r2SCAN meta-GGA run on copper germanium sulfide (Imm2, #44) finished: Vzz at the Cu nucleus = 1.75 ×10²¹ V/m², asymmetry parameter of the electric field gradient at Cu = 0.03, modulus of the copper nuclear quadrupole coupling e²Qq/h = 9.33 MHz, frequency of the uppermost Cu NQR line = 4.67 MHz, Vzz at the Ge nucleus = -8.21 ×10²¹ V/m², asymmetry parameter of the electric field gradient at Ge = 0.49
r2SCAN+rVV10 run on Tl2TiS4 (Pbca, #61) finished: Vzz at the Ti nucleus = -3.04 ×10²¹ V/m², asymmetry parameter of the electric field gradient at Ti = 0.93, modulus of the titanium nuclear quadrupole coupling e²Qq/h = 18.2 MHz, frequency of the uppermost Ti NQR line = 3.53 MHz
r2SCAN meta-GGA run on Ta4V2Ga3C3 (C2/c, #15) finished: Vzz at the V nucleus = 0.58 ×10²¹ V/m², asymmetry parameter of the electric field gradient at V = 0.87, modulus of the vanadium nuclear quadrupole coupling e²Qq/h = 0.728 MHz, frequency of the uppermost V NQR line = 0.143 MHz
r2SCAN meta-GGA run on YZr4N6 (Cmcm, #63) finished: Vzz at the Y nucleus = 10.0 ×10²¹ V/m², asymmetry parameter of the electric field gradient at Y = 0.53
r2SCAN+rVV10 run on RbAgSe (P-6m2, #187) finished: Vzz at the Rb nucleus = -3.03 ×10²¹ V/m², asymmetry parameter of the electric field gradient at Rb = 0.00, modulus of the rubidium nuclear quadrupole coupling e²Qq/h = 9.79 MHz, frequency of the uppermost Rb NQR line = 4.90 MHz, Vzz at the Ag nucleus = 20.5 ×10²¹ V/m², asymmetry parameter of the electric field gradient at Ag = 0.00
r2SCAN meta-GGA run on LaYMg3 (Imma, #74) finished: Vzz at the La nucleus = 13.3 ×10²¹ V/m², asymmetry parameter of the electric field gradient at La = 0.25, modulus of the lanthanum nuclear quadrupole coupling e²Qq/h = 66.3 MHz, frequency of the uppermost La NQR line = 14.1 MHz
r2SCAN+rVV10 run on KPbYCl6 (P-31c, #163) finished: Vzz at the K nucleus = 0.44 ×10²¹ V/m², asymmetry parameter of the electric field gradient at K = 0.00, modulus of the potassium nuclear quadrupole coupling e²Qq/h = 0.648 MHz, frequency of the uppermost K NQR line = 0.324 MHz, Vzz at the Pb nucleus = 6.02 ×10²¹ V/m², asymmetry parameter of the electric field gradient at Pb = 0.00
r2SCAN+rVV10 run on K2CaCeSe4 (P2/m) finished: Vzz at the Ca nucleus = 0.78 ×10²¹ V/m², asymmetry parameter of the electric field gradient at Ca = 0.07, modulus of the calcium nuclear quadrupole coupling e²Qq/h = 0.772 MHz, frequency of the uppermost Ca NQR line = 0.165 MHz, Vzz at the Ce nucleus = 7.33 ×10²¹ V/m², asymmetry parameter of the electric field gradient at Ce = 0.93